Calculated properties

antimonyl iodide in P4/nmm
functional: r²SCAN+D4
density: 6.27 g/cm³
energy above competing phases: 84 meV/atom

Cs₂NiCl₆ in Fm3̄m
functional: r²SCAN+rVV10
density: 3.52 g/cm³
energy above competing phases: 3 meV/atom
cohesive energy: 3.12 eV/atom

La₃V₂N₆ in I4/mmm
functional: r2SCAN
density: 6.58 g/cm³
energy above competing phases: -140 meV/atom
cohesive energy: 6.07 eV/atom
states at Fermi level: 0.25 per eV per atom

YAuGa in Pnma
functional: PBE
density: 9.40 g/cm³
energy above competing phases: -50 meV/atom
cohesive energy: 4.13 eV/atom
states at Fermi level: 0.44 per eV per atom

La3Ir4Ge4 in I-43m
functional: r2SCAN
density: 10.75 g/cm³
energy above competing phases: 99 meV/atom
cohesive energy: 5.90 eV/atom
states at Fermi level: 0.51 per eV per atom

KBCN in Ima2
functional: r²SCAN+rVV10
density: 1.76 g/cm³
cohesive energy: 5.14 eV/atom
states at Fermi level: 0.051 per eV per atom

Na2AgPbF5 in Cmc21
functional: r2SCAN
density: 5.69 g/cm³
cohesive energy: 3.73 eV/atom

α-triphosphorus pentanitride in C2/c
functional: r2SCAN
density: 2.74 g/cm³
energy above competing phases: -158 meV/atom
cohesive energy: 4.68 eV/atom
experiment: P3N5 (phase not stated): density = 2.77 g/cm³ (crystal or theoretical maximum density)

GaIBr₄Cl₄ in C2
functional: rev-vdW-DF2
density: 3.40 g/cm³

AgSeS in Pmn2₁
functional: r2SCAN
density: 5.55 g/cm³
energy above competing phases: 16 meV/atom
cohesive energy: 2.85 eV/atom
states at Fermi level: 0.43 per eV per atom

K₃Nb₃O₆(BO₃)₂ in P31m
functional: r2SCAN
density: 3.82 g/cm³
energy above competing phases: -10 meV/atom
cohesive energy: 6.14 eV/atom

CsOs₃O₉ in P6/mmm
functional: r2SCAN
density: 8.15 g/cm³
energy above competing phases: -22 meV/atom
cohesive energy: 5.18 eV/atom
states at Fermi level: 0.35 per eV per atom

CaLaPt2Sb2 in P-3m1
functional: r2SCAN
density: 8.99 g/cm³
energy above competing phases: 24 meV/atom
cohesive energy: 4.93 eV/atom
states at Fermi level: 0.41 per eV per atom

YTiNbO6 in P21/c
functional: LDA
density: 5.34 g/cm³

RbMo₂SbO₈ in C2/c
functional: r²SCAN+rVV10
density: 4.48 g/cm³
energy above competing phases: 57 meV/atom
cohesive energy: 5.21 eV/atom

Zr₂SnH₄ in I4/mcm
functional: r2SCAN
density: 6.56 g/cm³
energy above competing phases: 219 meV/atom
cohesive energy: 3.75 eV/atom
states at Fermi level: 0.35 per eV per atom

Ti₃N₂H in P3̄m1
functional: r2SCAN
density: 5.10 g/cm³
energy above competing phases: 51 meV/atom
cohesive energy: 5.80 eV/atom
states at Fermi level: 0.61 per eV per atom

BiTaS₂ in P6₃/mmc
functional: r2SCAN
density: 8.67 g/cm³
states at Fermi level: 0.20 per eV per atom

Li3ZnSbO5 in Cm
functional: r2SCAN
density: 4.98 g/cm³
energy above competing phases: 78 meV/atom
cohesive energy: 4.14 eV/atom

SrGeSeS in P2₁
functional: r²SCAN+rVV10
density: 4.43 g/cm³
energy above competing phases: 40 meV/atom
cohesive energy: 4.30 eV/atom

BaMgSnS₄ in I4̄
functional: r2SCAN
density: 3.43 g/cm³
energy above competing phases: 36 meV/atom
cohesive energy: 4.10 eV/atom

BaAl₂P₂ in P6₃/mmc
functional: r²SCAN+rVV10
density: 3.50 g/cm³
cohesive energy: 4.18 eV/atom
states at Fermi level: 0.047 per eV per atom

Y₃AlO in Pm3̄m
functional: r2SCAN
density: 4.89 g/cm³
energy above competing phases: 12 meV/atom
cohesive energy: 5.24 eV/atom
states at Fermi level: 0.57 per eV per atom

LiC2O2 in C2/m
functional: r2SCAN
density: 1.91 g/cm³
energy above competing phases: 294 meV/atom
cohesive energy: 5.62 eV/atom

Cu₂Ge₄SiSe₇ in Imm2
functional: r2SCAN
density: 5.13 g/cm³
energy above competing phases: 98 meV/atom
cohesive energy: 3.48 eV/atom

In₂SCl₃ in R3̄m
functional: r²SCAN+rVV10
density: 3.91 g/cm³
energy above competing phases: 111 meV/atom
cohesive energy: 3.15 eV/atom

Ti₄CNF₄ in P2/m
functional: PBEsol
density: 4.12 g/cm³
states at Fermi level: 0.25 per eV per atom

tetragonal diplatinum silicide
functional: r2SCAN
density: 14.99 g/cm³
cohesive energy: 6.11 eV/atom
states at Fermi level: 0.23 per eV per atom
experiment: density = 15.196 g/cm³ (α, ZrH2 type, at 34 at.% Si, X-ray density)

Y₂Rh₃Si in P6₃/mmc
functional: r²SCAN+rVV10
density: 8.36 g/cm³
energy above competing phases: 36 meV/atom
cohesive energy: 6.14 eV/atom
states at Fermi level: 0.60 per eV per atom

TcRuAl2 in P4/nmm
functional: PBEsol
density: 7.72 g/cm³
states at Fermi level: 0.36 per eV per atom

Rb2Na2BaP2 in R-3m
functional: r²SCAN+rVV10
density: 3.27 g/cm³
energy above competing phases: 35 meV/atom
cohesive energy: 2.49 eV/atom

YBe3Al in I-4m2
functional: r2SCAN
density: 3.29 g/cm³
cohesive energy: 4.00 eV/atom
states at Fermi level: 0.358 per eV per atom